{"formula": "IrFe2Si", "sg": "R-3m", "xc": "r²SCAN", "maximum atomic magnetic moment μ_max [μB]": 2.97, "saturation magnetisation μ_0M_s [T]": 1.27, "absolute spin polarisation at the Fermi level [%]": 7, "E(lowest non-FM order) − E(FM) [meV per magnetic atom]": 54}